{"formula": "α-cristobalite SiO2(101) with 4.9 single silanols per nm²", "case": "C atom (in C13H17HfO4; bonded to O and 3 C) of the adsorbed product of the step O-Hf(MeCp)2(OMe)* + O3 → O-Hf(MeCp)(OMe)(MeCpO3)* (earlier: Hf(MeCp)2Me(OMe) binds at O-H and loses Me as CH4), coverage 0.61 per nm²", "xc": "PBEsol ΔSCF on r2SCAN+rVV10 geometries", "remark": "its lab check passed, but had no case like this; the product may have lower forms", "C 1s XPS peak position on a binding-energy scale zeroed at the adsorbate-free surface's vacuum level and calibrated with one measured line [eV]": 292.16}